DFT results

Ga on Hf's site next to La on Zr's site in HfZrO4 (space group Pc) (polar orthorhombic phase, Hf and Zr in alternate (001) planes, charge -2) was studied in DFT (r2SCAN) (remark: such values missed their lab check), where its initial-state O 1s core-level binding energy shift relative to the pristine crystal for an atom 3.9 Å from the defect center equals -0.49 eV and its initial-state O 1s core-level binding energy shift relative to the pristine crystal for an atom 4.1 Å from the defect center equals -0.46 eV.

A nearest-neighbor Sc_{Hf}–Sc_{Hf} pair in monoclinic HfO2 (space group P2_1/c) (net charge 0 e) was studied in DFT (r2SCAN) (remark: such values missed their lab check), where its initial-state O 1s core-level binding energy shift relative to the pristine crystal for an atom 1.2 Å from the defect center equals -0.19 eV, its initial-state O 1s core-level binding energy shift relative to the pristine crystal for an atom 1.9 Å from the defect center equals 2.44 eV, its initial-state O 1s core-level binding energy shift relative to the pristine crystal for an atom 2.4 Å from the defect center equals -0.23 eV, its initial-state O 1s core-level binding energy shift relative to the pristine crystal for an atom 2.7 Å from the defect center equals -0.13 eV, its initial-state O 1s core-level binding energy shift relative to the pristine crystal for an atom 2.8 Å from the defect center equals -0.16 eV and its initial-state O 1s core-level binding energy shift relative to the pristine crystal, averaged over 2 atoms at 3.0 Å from the defect center (lower value of 2 inequivalent site types at that distance) equals -0.17 eV.